When Cs3V2O5F4 (P1) is calculated with an optimally tuned hybrid (PBE-based, with a spin-orbit correction), the calculated lowest direct band gap minus fundamental band gap from the optimally tuned hybrid is 0.00 eV.

When Mg2FeH5 (I4/mmm) is calculated with an optimally tuned hybrid (PBE-based), the calculated lowest direct band gap minus fundamental band gap from the optimally tuned hybrid is 0.00 eV, the tuned short-range exact-exchange mixing parameter is 15.2 % and the ⟨r²⟩ − ⟨r⟩² of the Wannier function used for tuning is 2.60 Å².

When Rb2TeS2 (Imm2) is calculated with an optimally tuned hybrid (PBE-based, with a spin-orbit correction), the calculated lowest direct band gap minus fundamental band gap from the optimally tuned hybrid is 0.09 eV.

When SrH2 (Fm-3m) is calculated with an optimally tuned hybrid (PBE-based, with a spin-orbit correction), the calculated lowest direct band gap minus fundamental band gap from the optimally tuned hybrid is 2.42 eV.

We ran an optimally tuned hybrid (PBE-based, with a spin-orbit correction) on cotunnite-type BaBr2 and found that its calculated lowest direct band gap minus fundamental band gap from the optimally tuned hybrid is 0.00 eV.

When LiMgAs (F-43m) is calculated with an optimally tuned hybrid (PBE-based, with a spin-orbit correction), the calculated lowest direct band gap minus fundamental band gap from the optimally tuned hybrid is 0.63 eV.

When CdSc2S4 thiospinel is calculated with an optimally tuned hybrid (PBE-based, with a spin-orbit correction), the calculated lowest direct band gap minus fundamental band gap from the optimally tuned hybrid is 0.00 eV.

We ran an optimally tuned hybrid (PBE-based, with a spin-orbit correction) on Lu2HgF8 (Cm) and found that its calculated lowest direct band gap minus fundamental band gap from the optimally tuned hybrid is 0.15 eV.

We ran an optimally tuned hybrid (PBE-based, with a spin-orbit correction) on HfN2 (P63/mmc) and found that its calculated lowest direct band gap minus fundamental band gap from the optimally tuned hybrid is 0.02 eV.

We ran an optimally tuned hybrid (PBE-based, with a spin-orbit correction) on ThNF (R-3m) and found that its calculated lowest direct band gap minus fundamental band gap from the optimally tuned hybrid is 0.00 eV.

When LiLuSiO4 (Pnma) is calculated with an optimally tuned hybrid (PBE-based, with a spin-orbit correction), the calculated lowest direct band gap minus fundamental band gap from the optimally tuned hybrid is 0.00 eV.

We ran an optimally tuned hybrid (PBE-based) on α-LiMgP and found that its calculated lowest direct band gap minus fundamental band gap from the optimally tuned hybrid is 1.27 eV, its tuned short-range exact-exchange mixing parameter is 30.2 % and its ⟨r²⟩ − ⟨r⟩² of the Wannier function used for tuning is 2.76 Å².

When LiLu5S8 (C2/m) is calculated with an optimally tuned hybrid (PBE-based, with a spin-orbit correction), the calculated lowest direct band gap minus fundamental band gap from the optimally tuned hybrid is 0.00 eV.

We ran an optimally tuned hybrid (PBE-based, with a spin-orbit correction) on 2H ε-GaSe and found that its calculated lowest direct band gap minus fundamental band gap from the optimally tuned hybrid is 0.00 eV.

When GeSi2O6 (C2) is calculated with an optimally tuned hybrid (PBE-based, with a spin-orbit correction), the calculated lowest direct band gap minus fundamental band gap from the optimally tuned hybrid is 0.18 eV.

When matlockite-type BiOI is calculated with an optimally tuned hybrid (PBE-based, with a spin-orbit correction), the calculated lowest direct band gap minus fundamental band gap from the optimally tuned hybrid is 0.08 eV.

When MgZnTi2O6 (R3) is calculated with an optimally tuned hybrid (PBE-based, with a spin-orbit correction), the calculated lowest direct band gap minus fundamental band gap from the optimally tuned hybrid is 0.07 eV.

We ran an optimally tuned hybrid (PBE-based, with a spin-orbit correction) on BaAlH5 (Pna21) and found that its calculated lowest direct band gap minus fundamental band gap from the optimally tuned hybrid is 0.15 eV.

We ran an optimally tuned hybrid (PBE-based, with a spin-orbit correction) on cubic RbTaO3 and found that its calculated lowest direct band gap minus fundamental band gap from the optimally tuned hybrid is 0.39 eV.

When LuBi2O4Br (P4/mmm) is calculated with an optimally tuned hybrid (PBE-based, with a spin-orbit correction), the calculated lowest direct band gap minus fundamental band gap from the optimally tuned hybrid is 0.50 eV.

When Li4GeO4 (Cmcm) is calculated with an optimally tuned hybrid (PBE-based, with a spin-orbit correction), the calculated lowest direct band gap minus fundamental band gap from the optimally tuned hybrid is 0.00 eV.

When chalcopyrite CuAlSe2 is calculated with an optimally tuned hybrid (PBE-based, with a spin-orbit correction), the calculated lowest direct band gap minus fundamental band gap from the optimally tuned hybrid is 0.00 eV.

We ran an optimally tuned hybrid (PBE-based, with a spin-orbit correction) on KIn(CN2)2 (C2/m) and found that its calculated lowest direct band gap minus fundamental band gap from the optimally tuned hybrid is 0.17 eV.

We ran an optimally tuned hybrid (PBE-based, with a spin-orbit correction) on TlCuHfSe3 (Cmcm) and found that its calculated lowest direct band gap minus fundamental band gap from the optimally tuned hybrid is 0.05 eV.